RPBE run on rock-salt NbC [Fm-3m], (001) surface, 9.0 Å film finished: calculated bandgap = 0.0 eV; vs expt.: bulk NbC (NaCl type, Fm-3m): band gap = 0 eV (a metal, no gap)
LDA run on CrPd3Co2O6(010) slab [C2/m, no. 12], 12.8 Å film finished: total magnetic moment per atom = 0.3 μB per atom
GGA-PBEsol run on InGa2P3(110) slab [Cmc2_1, no. 36], 3.9 Å film finished: E_surf = 0.6 J/m^2
GGA-PBEsol run on TiRh(11-20) slab [P-6m2, no. 187], 8.6 Å film finished: mean nearest-neighbour (NN) spacing = 2.583 Å, slab thickness between the outermost nuclei = 7.243 Å, shortest interatomic distance d_min = 2.549 Å
PBE+D3 run on Ca4In2N [I4_1/amd, no. 141], carbon-for-nitrogen substitution, 1 in 4 (remark: doubtful: it includes the strain energy of another functional's geometry) finished: energy of substitution = 3.4 eV
GGA-PBE run on TiMo3C2N2 [P-3m1], Se substituting for C, 1 in 8 finished: near-Fermi-level density of states (DOS, window half-width ≈ 0.4 eV) = 0.355 states/eV per atom
MACE-MPA-0 (machine-learned potential) run on CdZn2O3 [Imm2], Cu substituting for Zn, 1 in 10 finished: energy of substitution = 2.3 eV
HSE run on TiGaCl6, nanosheet (remark: doubtful) finished: calculated largest gap near EF = 2.202 eV